Ca2Ir2GaAl in C2/c, (001) facet, 6.2 Å film by r2SCAN+D3(BJ)+SOC => workfunction 3.64 eV
HgZn4Se2S2Te in Pm by Stillinger-Weber (force field) => K_0 83 GPa
YSc6GaN8 in Pmm2, neutral Sc vacancy (site 5 of 6), 32-atom cell by PBEsol (remark: doubtful) => total spin moment per cell 0.351 Bohr magnetons, maximum local spin moment 0.097 Bohr magnetons
TiWB2 in Pmc21, neutral B interstitial, 32-atom cell, from the pure elements by PET-MAD-S 1.6 (machine-learned potential) => energy of formation 3.45 eV